Calculated properties

Within r²SCAN, orthorhombic Mg$_{2}$O$_{3}$Zn (space group Cmc2$_{1}$) (evaluated at temperature T = 300 K) is found to have a κ$_{L}$ along a of 26 W m-1 K-1, a κ$_{L}$,b of 27 W m-1 K-1 and a c-axis lattice thermal conductivity of 36 W m-1 K-1.